Q: What does GGA-PBE give for fcc Fe (Fm-3m) (remark: not the ground state)?
A: The net magnetic moment μ is 1.06 μB/atom.
In experiments on Fe (fcc, Fm-3m), the saturation moment per atom is 2.5 μB (film, metastable fcc, epitaxial, high-spin, lattice constant 3.65 A).

Q: What does vdW-DF-C09 give for orthorhombic Fe2P (Pnma)?
A: The net magnetic moment μ is 0.51 μB/atom.
Experiment gives Fe2P (hexagonal, P-62m) a saturation moment per atom of 0.98 μB.

Task: estimate the GGA-PBE result for rhombohedral LiMn3Fe2O8 (R3m) (under an applied pressure of 6 GPa).
Answer: net magnetic moment μ 0.86 μB/atom

Q: What does GGA-PBE give for Co3In2Te2 (R-3m)?
A: The net magnetic moment μ is 0.31 μB/atom.